Simulation summary

HSE06 predicts that the In_Hf-V_O complex in baddeleyite-type HfO2 (charge +2, spin 1/2, on the O site with 3 Hf at a mean 2.08 Å, about C1 symmetry, nucleus: Hf with 7 O at 2.03 to 2.23 Å, 2.19 Å from the atom with the most spin) (remark: the isotropic part lacks core polarization) has an isotropic hyperfine coupling constant of ¹⁷⁷Hf of -13.5 MHz and a ¹⁷⁷Hf anisotropic hyperfine parameter b (A∥ = a + 2b) of 0.32 MHz.